Computed values

With WC, we obtain for Sr₄Mg₂Sb₃As (Cm) an atomic volume of 32.3 A^3/atom.
Calculations on ordered Zr₀.₂₅Hf₀.₇₅C (Pmmm) with OFR2 yield an atomic volume of 12.5 A^3/atom.